At the r²SCAN molecular dynamics level, the recoil ejection of F from the surface of H-terminated Si(111) (one H per surface Si) after addition of 1.7 HF per nm² (kick along the outward normal to the F atom, which has 1 F-Si bond to the surface and lies 0.10 Å below the highest atom, 1.15 nm² cell at 0 K) (remark: not checked against measurements) shows an estimated kinetic energy of outward center-of-mass motion of escaped F₂(SiH) for a recoil of 4.464 eV of 0.19 eV, an estimated kinetic energy of outward center-of-mass motion of escaped F₂(SiH) for a recoil of 4.758 eV of 0.45 eV, an estimated kinetic energy of outward center-of-mass motion of escaped F₂(SiH) for a recoil of 5.406 eV of 0.80 eV, an estimated kinetic energy of outward center-of-mass motion of escaped F₂(SiH) for a recoil of 8.51 eV of 1.27 eV and an estimated kinetic energy of outward center-of-mass motion of escaped F₂(SiH) for a recoil of 9.499 eV of 1.59 eV.